Formula	Space group	Theory	Remark	Bulk modulus [GPa]
In2Al4P5As	#156	BEEF-vdW	-	71
ordered GaP0.5As0.5	#26	HSE	-	76
Rb2GeClI2Br	Immm	r²SCAN	-	17
TeSeF	#2	SevenNet-0+D3(BJ) (machine-learned potential)	doubtful: it relaxed to a cell whose proportions differ from the given one's by over 8%	23